[HSE06 ΔSCF on r²SCAN+rVV10 geometries] (101) surface of α-cristobalite SiO2 with a single-silanol density of 4.9 nm⁻², N atom (in C8H24N4O3Ta; bonded to 2 C and Ta; accepting an H bond from O; N-C 1.43 to 1.47 Å, N-Ta 2.17 Å; one of 3 alike) of the adsorbed product of the step O-Ta(NMe2)4* + O3 → O-Ta(NMe2)3(NMeCH2-OOOH)* (earlier: Ta(NMe2)5 binds at O-H and loses NMe2 as HNMe2), coverage 0.61 per nm² (remark: not checked against measurements; the product may have lower forms): nitrogen 1s core-level binding-energy shift relative to N bonded to 2 C and Ta in gaseous Ta[N(CH3)2]5, mean of 5 atoms of this kind = 0.54 eV
[r²SCAN+rVV10] lone Ni atom adsorbed on Rh(111) with both in-plane lattice constants expanded by 1.5% (remark: not checked against measurements; the slab's magnetism may be an artefact): lowest hopping diffusion barrier = 0.208 eV
[r²SCAN] amorphous In-Ga oxide (In:Ga = 3:1), O atom (bonded to 1 In and 2 Ga; 3.89 Å from the defect) at an O vacancy with one H 3.7 Å away (charge -1; as H on metal; the missing O was bonded to 2 In and 1 Ga; the metals nearest to the vacant site are In at 2.0 Å, In at 2.0 Å, In at 3.4 Å, In at 3.4 Å and In at 3.5 Å) (remark: not checked against measurements; a learned potential made the glass; metals trap two of the electrons, and in HSE06 such forms are almost never as stable as charge +1; without the cell's charged background, about 0.2 eV higher per unit of positive charge; with the core hole its sign may differ): initial-state oxygen 1s core-electron binding energy minus its mean value in the film without defects = -0.53 eV, initial-state O 1s core-level shift (CLS) from the same atom's binding energy in the pristine structure = -0.25 eV
[PBEsol ΔSCF on HSE06 geometries] nitrided SiO2 on Si0.75Ge0.25(110) strained to Si, Si atom (bonded to 1 O at 1.62 Å, 1 N at 1.75 Å and 2 Si at 2.30 to 2.39 Å; 1.8 Å from the defect's centre; 0.8 Å into the Si0.75Ge0.25 from the interface) at an N dangling bond (backed by two Si) (charge 0; spin moment 1 μB; 0.2 Å into the Si0.75Ge0.25 from the interface) in a stack (remark: atoms' shifts narrowly missed their lab check; one small model of the interface; the mean of any spin-split line; the defect has rebonded away from its first site; the frozen core made Si's shifts 12% too large in test molecules): EB(Si 2p, with defect) − EB(Si 2p, same atom without defect) = 0.70 eV
[GGA-PBEsol] adsorbate-free Ru(0001), band of the torsion of CH3 bonded to three Ru (mixed with the rock of CH3 bonded to three Ru; 3 modes per cell) at the reacting site after the step AlMe2* → AlMe* + Me* (earlier: AlMe3 monomer dissociates at its bond to Me), 1.0 nm² cell (remark: such values missed their lab check in r2SCAN+rVV10; one Me had left the Al atom beforehand, which the equation doesn't show; the product may have lower forms): intensity-weighted harmonic frequency ΣI_iω_i/ΣI_i = 496 cm-1
[DFT-LDA] Ba,Mo-codoped polar orthorhombic HfO2 (Pca2₁) with 6.25% Ba and 6.25% Mo on the cation sites, stress-free, one quasi-random Hf28Ba2Mo2O64 cell, uniform polarization reversal with the polar and spacer layers swapping roles (remark: the same calculation in r2SCAN+rVV10 missed its lab check; real films switch at far lower fields): intrinsic switching field from the maximum slope of the energy path, forward = 7.0 MV/cm, intrinsic coercive field from the maximum slope of the switching path, backward = 11.7 MV/cm
[LAK on r²SCAN geometries] non-crystalline Ga-Zn oxide of metal composition Ga:Zn = 1:2, O atom (bonded to 2 Ga and 2 Zn; 2.47 Å from the defect) at an O vacancy holding one H (charge +1; as H on metal; the missing O was bonded to 1 Ga and 3 Zn; nearest metals Ga at 1.8 Å, Zn at 2.3 Å, Zn at 2.4 Å, Zn at 2.5 Å and Zn at 3.6 Å) (remark: such values missed their lab check; a learned potential made the glass): ¹⁷O quadrupolar coupling constant C_Q = -2.09 MHz
[PBEsol ΔSCF on HSE06 geometries] a-Al2O3/a-SiO2 stack, Al atom (bonded to 4 O at 1.75 to 1.91 Å; 3.1 Å from the defect's centre; 1.8 Å into the amorphous Al2O3 from the interface) at an O vacancy with added 2 H (charge +4; 2.0 Å into the amorphous Al2O3 from the interface) in a stack (remark: atoms' shifts narrowly missed their lab check; one small model of the interface; includes a wider rearrangement of the stack; an unsure alignment; atoms move off their sites; the passivant doesn't stay bonded at the defect; the frozen core made Al's shifts 12% off in test molecules): EB(Al 2p, with defect) − EB(Al 2p, same atom without defect) = 3.39 eV, Al 2p chemical shift due to initial-state effects, relative to the same atom in the defect-free system = 3.45 eV, screening part of the defect-induced Al 2p core-level shift (same atom, with vs. without the defect) = -0.06 eV
[binary-encounter-Bethe (BEB) theory on G0W0 levels//ωB97X-D3(BJ)] gaseous Fe(CO)3(NH3), name: amminetricarbonyliron (remark: not checked against measurements): electron-impact TICS at 50 eV = 15.5 Å², electron-impact TICS at 70 eV = 17.1 Å², electron-impact TICS at 100 eV = 17.5 Å², electron-impact TICS at 200 eV = 15.2 Å², electron-impact TICS at 500 eV = 9.68 Å², electron-impact TICS at 1000 eV = 6.08 Å²
[GGA-PBEsol] hydroxylated α-Al2O3(0001) with a bridging OH density of 15.3 nm⁻², band of the antisymmetric deformation of CH3 bonded to Al (10 modes per cell) at the reacting site after the step O-SiMe3* + Al2Me6 → O-Al2Me5* + SiMe4 (earlier: SiMe3(NMe2) binds at O-H and loses NMe2 as HNMe2), 1.4 nm² cell (remark: not checked against measurements; the product may have lower forms; rough, from few k-points): IIR per cell (in-plane, x + y) = 8.5 km/mol
[PBEsol on r²SCAN geometries] substitutional boron on an molybdenum site in a-MoN, mean over sites (remark: not checked against measurements; a learned potential made the glass; other atoms move most in some hops; some hops don't start from their lowest state; the glass settled further at some sites; sites were chosen for an easy hop of the host's atom): vacancy exchange barrier with a neighboring Mo vacancy = 0.61 eV
[HSE06 on r²SCAN+rVV10 geometries] P21/c ZrO2 with N substituting on 3.12% of anion sites, charge-balanced by O vacancies at 1.56% site concentration, clamped to the polar phase's (001) plane at 0% biaxial strain, in its own lowest orientation, Zr32O61N2 cell (remark: not checked against measurements): energy above the polar Pca2_1 film = -59.8 meV per formula unit
[r²SCAN+rVV10] Si0.5Ge0.5(100)-(2×1) with one F per dimer atom, etch step F2(g) → F (on a further Ge) + F (on the site's own Ge), with none of the surface's bonds parted, though Si-Ge is stretched to 2.9 Å (the first reaction of F2 near the Ge-Si dimer bond of (*Ge)2(*SiF)GeF), 1.22 nm² cell (remark: a structure isn't fully relaxed; its electronic state is in doubt; one random arrangement of the alloy): difference in zero-point vibrational energy between the product and the separated reactants = 0.03 eV
[r²SCAN] amorphous Ga-Zn oxide (Ga:Zn = 5:1), Ga atom (neighbours O at 1.83, 1.84, 1.84 and 1.87 Å; nearest metal Ga at 2.86 Å; 2.46 Å from the defect) at an O vacancy (charge +2; the missing O was bonded to 3 Ga; nearest metals Ga at 2.2 Å, Ga at 2.4 Å, Ga at 2.5 Å, Ga at 2.5 Å and Ga at 2.8 Å) (remark: such values missed their lab check; a learned potential made the glass; includes a lasting rearrangement of the glass): ⁷¹Ga QCC (C_Q) = 10.5 MHz, electric field gradient asymmetry parameter = 0.31
[GGA-PBEsol] ZrSi2 [Cmcm], randomly placed Si atoms on Zr sites, 5.9 per 100 lattice sites, or 18% of the Zr sites (remark: many defects may have changed form on relaxing; not fully relaxed): typical nearest-neighbour Zr–Zr separation = 3.55 Å, typical interatomic distance from zirconium to the closest silicon atom = 2.68 Å, typical nearest-neighbour Si–Si separation = 2.42 Å
[ωB97M-V/SMD//B3LYP-D4 with no outer waters] aqueous half-reaction [AsO2(C2O4)(OH)]²⁻ + 2 H⁺ + 2 e⁻ → [AsO(C2O4)(OH)]²⁻ + H2O, ligand, in any protonation state: oxalate (remark: this method missed its lab check; the method's mean absolute error on like measurements is 0.49 V): standard reduction potential vs. SHE = 0.49 V
[r²SCAN+rVV10] Ta(NtBu)(NEt2)3 adsorbed on bare GaAs(110), coverage 0.55 per nm², intact: d_min(N_ads-Ga_surf) = 2.12 Å, maximum change in Ta–N bond length upon adsorption = 0.194 Å, maximum change in C–N bond length upon adsorption = 0.037 Å
[r²SCAN] ZnS [F-43m], F_S at the (111) intrinsic stacking fault, charge +1 (remark: not checked against measurements): dopant segregation energy at the site closest to the fault plane, taken from the side of the polar fault with the lower dopant energy, negative values meaning segregation is favored = -0.007 eV, dopant segregation energy at the most favorable site near the fault, taken from the side of the polar fault with the lower dopant energy, negative values meaning segregation is favored = -0.020 eV
[harmonic transition-state theory on optB88-vdW//rev-vdW-DF2] the reaction Hf(NH)F* → HfNF* + H* on Hf/N-terminated HfN(100) (remark: the same calculation in rev-vdW-DF2 missed its lab check on barriers; the barrier may be too low, as DFT didn't follow the whole path): lg(k_fwd/s⁻¹) at 200 °C = 1.1, lg(k_fwd/s⁻¹) at 300 °C = 3.1, lg(k_fwd/s⁻¹) at 400 °C = 4.6, log10 of the reverse rate constant in s⁻¹ at 300 °C, per site at unit coverages = 4.8
[r²SCAN+rVV10] In adatom on freestanding perfect graphene, biaxially stretched by 4% (remark: not checked against measurements): activation energy for penetration of the sheet from the site where it lands = 10.45 eV
[HSE06 ΔSCF on r²SCAN+rVV10 geometries] amorphous InGaZnO4 with 6.9 OH per nm², surface O atom (bonded to H and In, and to Al of the adsorbate; level with the adsorbate-free surface's top heavy atom) beside the adsorbed product of the step O-H* + O-AlEt2* → (O)2AlEt* + C2H6 (earlier: AlEt3 monomer binds at O-H and loses Et as C2H6), coverage 0.86 per nm² (remark: its lab check passed, but had no case like this; one small patch, and a learned potential made the glass; the surface is metastable, as it has a lower form; the product may have lower forms): O 1s binding energy (referenced to the vacuum level of the adsorbate-free surface, calibrated to one measured line) = 536.73 eV, O 1s CLS relative to the substrate component = 2.19 eV
[DD-PBE0 on HSE06 geometries] β-Si3N4, Bi_Si, charge -2, spin 1/2, about Cs symmetry, nucleus: Si with 4 N at 1.67 to 1.77 Å, 2.92 Å from the atom with the most spin, mean of 2 alike (remark: the isotropic part lacks core polarization): A_iso(²⁹Si) = -10.7 MHz, anisotropic part b of the silicon-29 hyperfine interaction (where A∥ = a + 2b) = -0.74 MHz
[r²SCAN] W diffusion along the coincidence interface of Ru(0001) with Ti(0001), matched at 16:13 surface cells, rotated by 13.9°, Ti strained by 2.2% and 2.2% (remark: this method missed its lab check; an idealized interface; metastable, as the host can rebuild around the defect): Em(W_Ru–V_Ru) along [2-1-10] = 1.90 eV, Em(W_Ru–V_Ru) along [01-10] = 1.90 eV, migration energy of the W interstitial or interstitialcy along [2-1-10] = 3.18 eV, migration energy of the W interstitial or interstitialcy along [01-10] = 3.18 eV
[HSE06-D3(BJ) on r²SCAN+rVV10 geometries] HfS2-supported PtSSe layer (S-Pt-Se upward) in AbC CaB registry, sites lettered from the bottom, anions in capitals, strained to a common lattice (remark: not checked against measurements): electrostatic potential jump from the vacuum below to the vacuum above = 812.5 mV